First-principles data

| formula | space group | theory | result |
|---|---|---|---|
| Fe4HfSb | F-43m | r²SCAN | states at Fermi level with spin-orbit coupling 0.22 per eV per atom |
| VHfSe4 | P2/m | r2SCAN+rVV10 | states at Fermi level with spin-orbit coupling 0.24 per eV per atom |
| SnAu2Sc | Cmcm | r²SCAN | states at Fermi level with spin-orbit coupling 0.27 per eV per atom |
| CuInTe2 | R3m | r2SCAN+rVV10 | states at Fermi level with spin-orbit coupling 0.08 per eV per atom |
| Hf2CrAl3 | R-3m | r²SCAN | states at Fermi level with spin-orbit coupling 0.59 per eV per atom; cohesive energy with spin-orbit coupling 4.80 eV/atom |
| GaZnHf6 | P4/mmm | r²SCAN | states at Fermi level with spin-orbit coupling 0.87 per eV per atom |
| SnTi8 | I4/mmm | r²SCAN | states at Fermi level with spin-orbit coupling 1.08 per eV per atom |
| PtNi4Y2As3 | P-4m2 | r²SCAN | states at Fermi level with spin-orbit coupling 0.66 per eV per atom |
| Sc4GeCBi | Cmcm | r²SCAN | states at Fermi level with spin-orbit coupling 0.69 per eV per atom |
| NpCuAg2O6 | C2/m | r²SCAN | states at Fermi level with spin-orbit coupling 0.27 per eV per atom |
| SnPdNb | P6_3/mmc | r²SCAN | states at Fermi level with spin-orbit coupling 0.83 per eV per atom |
| SrSb3Se6 | P2_1/m | r2SCAN+rVV10 | states at Fermi level with spin-orbit coupling 0.30 per eV per atom |
| Bi3GaIn12 | P4/mmm | r²SCAN | states at Fermi level with spin-orbit coupling 0.49 per eV per atom |
| AuMgAs | F-43m | r²SCAN | states at Fermi level with spin-orbit coupling 0.11 per eV per atom |
| Sn7Ni2Y3 | Cmmm | r²SCAN | states at Fermi level with spin-orbit coupling 0.30 per eV per atom |
| Sn2Ga2In7 | C2/m | r²SCAN | states at Fermi level with spin-orbit coupling 0.41 per eV per atom |
| AlZnRhHf | F-43m | r²SCAN | states at Fermi level with spin-orbit coupling 0.30 per eV per atom; cohesive energy with spin-orbit coupling 4.75 eV/atom |
| GaZnPtPd | F-43m | r²SCAN | states at Fermi level with spin-orbit coupling 0.37 per eV per atom |
| IrCr3V4 | P4/mmm | r²SCAN | states at Fermi level with spin-orbit coupling 0.34 per eV per atom; cohesive energy with spin-orbit coupling 4.67 eV/atom |
| Pt4Ca5Li4 | I4/m | r²SCAN | states at Fermi level with spin-orbit coupling 0.41 per eV per atom; cohesive energy with spin-orbit coupling 3.52 eV/atom |
| VTa14 | P4_2/mnm | r²SCAN | states at Fermi level with spin-orbit coupling 0.74 per eV per atom; cohesive energy with spin-orbit coupling 7.34 eV/atom |
| Ir4RuFe | Pmmm | r²SCAN | states at Fermi level with spin-orbit coupling 0.90 per eV per atom; cohesive energy with spin-orbit coupling 6.09 eV/atom |
| Au8ZnSn2 | C2/m | r²SCAN | states at Fermi level with spin-orbit coupling 0.29 per eV per atom |
| Ba6IrAgAu2 | R3 | r²SCAN | states at Fermi level with spin-orbit coupling 0.54 per eV per atom |